Within HSE06 with independent particles, tetragonal MgZn3Se4 (No. 121) is found to have a HSE06 high-frequency dielectric constant in the independent-particle approximation of 5.35 and an absorption coefficient α at λ = 248 nm from the HSE06 band structure of 41.68 per μm.
tetragonal BaZrN2 (No. 129) (wavelength: 589) was studied in HSE06 with independent particles, where its HSE06 high-frequency dielectric constant in the independent-particle approximation equals 6.03.
antiperovskite Sr3SbN was studied in HSE06 with independent particles, where its HSE06 high-frequency dielectric constant in the independent-particle approximation equals 7.52 and its absorption coefficient α at λ = 193 nm from the HSE06 band structure equals 104.53 per μm.